amorphous SiO2 (4.1 F nm⁻²), etch step (*O)2SiF2 + CF3(g) → (*O)SiF2• + *OCF3 (CF3• breaking the Si-O back bond, from the O side; once the site has reacted with 1 HF), initial bond lengths at one Si site: Si–F 1.56 and 1.57 Å, Si–O 1.60 and 1.60 Å, cell area 1.45 nm² by r2SCAN+rVV10 (remark: this method missed its lab check on barriers; a structure isn't fully relaxed; one patch of a glass that a learned potential made; one site of one small amorphous model; semilocal DFT tends to lower or remove radicals' barriers; the surface is metastable, as it has a lower form) → ETS relative to the separated reactants 3.20 eV